{"formula": "[Mo(C6H5O7)(H2O)3]⁰(aq)", "case": "octahedral, quartet, ligand bound by 1 alcohol O and 2 carboxyl O, protonated at carboxyl O; ligand, in any protonation state: citrate", "xc": "B3LYP-D4/C-PCM with no outer waters", "d(Mo–O, ligand alcohol) [angstrom]": 2.027, "bond distance from molybdenum to the nearest carboxyl oxygen of the ligand [angstrom]": 2.069, "longest Mo–O coordination bond length to a carboxyl donor atom [angstrom]": 2.077, "shortest Mo–OH2 bond length [angstrom]": 2.196, "longest Mo–OH2 bond length [angstrom]": 2.214}